Calculations on S on As's site in zinc-blende AlAs (space group F-43m) (charge +1) with r2SCAN (remark: such values missed their lab check; one k-point can split like atoms by about 0.3 eV) yield a mean initial-state As 3d binding energy shift of 11 atoms at 4.0 Å from the defect centre, relative to the pristine crystal of 0.36 eV.